Simulation summary

CoLiNiSi (space group F-43m, No. 216), no spin by r2SCAN => bulk modulus 181 GPa
Lu2O6Sr3 (space group R-3c, No. 167) by DD-r²SCANH with spin-orbit coupling => excess of the least direct gap over the band gap by DD-r2SCANH 0.00 eV
Be3CuNa2P3 (space group P6_3/mmc, No. 194) by r²SCAN+rVV10 => shear modulus 32.9 GPa, Young's modulus 84.1 GPa
B4Fe3GdNi (space group Pmn2_1, No. 31) by r2SCAN => net magnetic moment 0.00 μB/atom